First-principles data

Formula	Space group	Case	lab value	Theory	Remark	Result
Cu2Au9Mn	P4/mmm	-	-	r²SCAN	-	volume 16 A^3/atom
Al3Cu2Ru	P-3m1	-	-	r²SCAN	-	formation energy -0.4 eV atom⁻¹
MnCoNbSi2	I-4m2	on the lattice of MnCoZrSi2	-	HSE12s	-	total magnetic moment per atom 1.0 μ_B/atom
Nb2NiS4Se2	C2/m	strained +3.6% in shear between [001] and [010]	-	rVV10	-	DOS within ~0.2 eV of E_F 0.201 states/eV per atom; strain energy E_s 1.567 meV atom⁻¹; shear stress σ_s 0.677 GPa
Mo2Ta4ZrHfC6	Pm	biaxial ε_∥ = +1.5%, (010) plane	-	GGA-PBEsol	-	calculated energy band gap 0.0 eV
AlIn2As2Sb	P-3m1	biaxial ε_∥ = -1%, (0001) plane	-	HSE	-	calculated energy band gap 0.0 eV
CdBe4Se5	P3m1	-	-	GFN1-xTB (tight binding)	-	elastic constant C44 29.44 GPa; Voigt-Reuss-Hill Poisson ratio ν_VRH 0.261; polycrystalline longitudinal sound velocity 5.196 km/s; transverse elastic wave velocity in the polycrystal 2.953 km/s; Θ_D (elastic) 365.9 K
Mn7Pd9	I4/mmm	-	-	LDA	doubtful: it includes the strain energy of another functional's geometry	formation energy 0.0 eV atom⁻¹
Pb2MgI6	C2/m	-	-	LDA	doubtful	reciprocal of the direction-averaged inverse hole effective mass 1.194 m₀
BiCrO3	Pm-3m	-	BiCrO3 (C2/c): saturation moment per atom 0.01 μB (in a saturating field, approximate weak net moment of antiferromagnet, below 120 K)	r2SCAN+rVV10	not the ground state	total magnetic moment per atom 0.6 μ_B/atom
SnGeO4	Cmmm	+2.4% biaxial strain in the (100) plane	-	sX-LDA	-	calculated minimum direct band gap 2.389 eV
NiTi3S6	R-3	uniaxially strained by -3% along [1-100]	-	GGA-PBEsol	-	DOS within ~0.2 eV of E_F 0.360 states/eV per atom; strain energy E_s 7.909 meV atom⁻¹; axial stress under uniaxial loading (tensile positive) -5.130 GPa